Simulation summary

Crystal; Space group; Functional; Result
BaLa2Co3O9; Cm; r2SCAN+U; "average Bader volume per Ba atom 19.5 Å³; average Bader volume per La atom 17.4 Å³; average Bader volume per Co atom 7.1 Å³; average Bader volume per O atom 11.2 Å³"
Mg2Zn3Sn; P63/mmc; DFT (r2SCAN); "average Bader volume per Mg atom 7.5 Å³; average Bader volume per Zn atom 19.9 Å³; average Bader volume per Sn atom 41.1 Å³"
TiMoNi6; Pmm2; DFT (r2SCAN); "average Bader volume per Ti atom 8.9 Å³; average Bader volume per Mo atom 12.9 Å³; average Bader volume per Ni atom 11.7 Å³"
ZrNiGa5; P4/mmm; DFT (r2SCAN); "average Bader volume per Zr atom 14.6 Å³; average Bader volume per Ni atom 13.5 Å³; average Bader volume per Ga atom 16.9 Å³"
BaMoF5; C2/c; r2SCAN+U; "average Bader volume per Ba atom 25.4 Å³; average Bader volume per Mo atom 13.3 Å³; average Bader volume per F atom 17.2 Å³"
AgCoS2; R-3m; DFT (r2SCAN); "average Bader volume per Ag atom 22.4 Å³; average Bader volume per Co atom 9.0 Å³; average Bader volume per S atom 18.6 Å³"
Ca2MgNi16; R3m; DFT (r2SCAN); "average Bader volume per Ca atom 12.2 Å³; average Bader volume per Mg atom 5.1 Å³; average Bader volume per Ni atom 13.1 Å³"
Ag2TeSe2; C2/m; r2SCAN+rVV10; "average Bader volume per Ag atom 19.2 Å³; average Bader volume per Te atom 32.2 Å³; average Bader volume per Se atom 24.7 Å³"
SrCuCmS3; Cmcm; DFT (r2SCAN); "average Bader volume per Sr atom 19.0 Å³; average Bader volume per Cu atom 13.4 Å³; mean Bader volume per curium atom 18.8 Å³; average Bader volume per S atom 28.0 Å³"
Co2Mn3O8; Pmn21; r2SCAN+U; "average Bader volume per Co atom 9.9 Å³; average Bader volume per Mn atom 6.6 Å³; average Bader volume per O atom 11.5 Å³"
Sc2Nb3Ge4; P21/c; DFT (r2SCAN); "average Bader volume per Sc atom 11.6 Å³; average Bader volume per Nb atom 16.3 Å³; average Bader volume per Ge atom 21.7 Å³"
KInHfTe3; P21/m; r2SCAN+rVV10; "average Bader volume per K atom 23.0 Å³; average Bader volume per In atom 31.1 Å³; average Bader volume per Hf atom 15.5 Å³; average Bader volume per Te atom 43.6 Å³"
SrAg6Ge2; P4/mmm; DFT (r2SCAN); "average Bader volume per Sr atom 19.1 Å³; average Bader volume per Ag atom 19.1 Å³; average Bader volume per Ge atom 22.0 Å³"
Ni2RhSb; I-4m2; DFT (r2SCAN); "average Bader volume per Ni atom 11.2 Å³; average Bader volume per Rh atom 15.5 Å³; average Bader volume per Sb atom 16.1 Å³"
YCo6Sn6; Immm; DFT (r2SCAN); "average Bader volume per Y atom 15.1 Å³; average Bader volume per Co atom 13.5 Å³; average Bader volume per Sn atom 20.3 Å³"
Nb3Mn8Rh; P3m1; DFT (r2SCAN); "average Bader volume per Nb atom 15.9 Å³; average Bader volume per Mn atom 13.2 Å³; average Bader volume per Rh atom 19.5 Å³"
LiZr3Se6; P-3m1; r2SCAN+rVV10; "average Bader volume per Li atom 3.7 Å³; average Bader volume per Zr atom 13.6 Å³; average Bader volume per Se atom 31.4 Å³"
TiTe3; P21/m; r2SCAN+rVV10; "average Bader volume per Ti atom 11.2 Å³; average Bader volume per Te atom 32.6 Å³"
AgPbAsTe3; P21/m; r2SCAN+rVV10; "average Bader volume per Ag atom 20.0 Å³; average Bader volume per Pb atom 27.1 Å³; average Bader volume per As atom 20.9 Å³; average Bader volume per Te atom 34.7 Å³"
V3Co2Pt3; Pmmm; DFT (r2SCAN); "average Bader volume per V atom 9.8 Å³; average Bader volume per Co atom 11.6 Å³; average Bader volume per Pt atom 18.0 Å³"
LaIr2Al2; P4/nmm; DFT (r2SCAN); "average Bader volume per La atom 20.5 Å³; average Bader volume per Ir atom 30.3 Å³; average Bader volume per Al atom 6.7 Å³"
KCN7; P21/c; DFT (r2SCAN); "average Bader volume per K atom 21.5 Å³; average Bader volume per C atom 5.4 Å³; average Bader volume per N atom 14.7 Å³"
ordered Mg0.5Zn0.5; Cmmm; DFT (r2SCAN); "average Bader volume per Mg atom 6.6 Å³; average Bader volume per Zn atom 28.3 Å³"
Cd2OS; Cm; DFT (r2SCAN); "average Bader volume per Cd atom 18.7 Å³; average Bader volume per O atom 15.1 Å³; average Bader volume per S atom 28.0 Å³"
ScZrNi2Al4; Amm2; DFT (r2SCAN); "average Bader volume per Sc atom 11.4 Å³; average Bader volume per Zr atom 15.4 Å³; average Bader volume per Ni atom 25.7 Å³; average Bader volume per Al atom 11.8 Å³"
CaNpS3; Pnma; DFT (r2SCAN); "average Bader volume per Ca atom 13.6 Å³; average Bader volume per Np atom 18.8 Å³; average Bader volume per S atom 27.3 Å³"
C13H14N2O2; P-1; r2SCAN+rVV10; "average Bader volume per C atom 9.4 Å³; average Bader volume per H atom 6.4 Å³; average Bader volume per O atom 17.3 Å³; average Bader volume per N atom 12.2 Å³"
Y5Zr; Cm; DFT (r2SCAN); "average Bader volume per Y atom 28.0 Å³; average Bader volume per Zr atom 47.9 Å³"
YCu4Ga8; I4/mmm; DFT (r2SCAN); "average Bader volume per Y atom 15.7 Å³; average Bader volume per Cu atom 13.4 Å³; average Bader volume per Ga atom 16.1 Å³"
Mg5Bi; Cmmm; DFT (r2SCAN); "average Bader volume per Mg atom 17.6 Å³; average Bader volume per Bi atom 53.8 Å³"
DyAlGe; Cmcm; DFT (r2SCAN); "average Bader volume per Dy atom 17.4 Å³; average Bader volume per Al atom 15.1 Å³; average Bader volume per Ge atom 27.8 Å³"
Pt6CuIn; P4/mmm; DFT (r2SCAN); "average Bader volume per Pt atom 16.7 Å³; average Bader volume per Cu atom 10.0 Å³; average Bader volume per In atom 12.5 Å³"